Calculations on AgC2Se2O6F6 in P-1 with LDA (remark: doubtful: it includes the strain energy of another functional's geometry) yield a formation energy per atom of -0.9 eV/atom.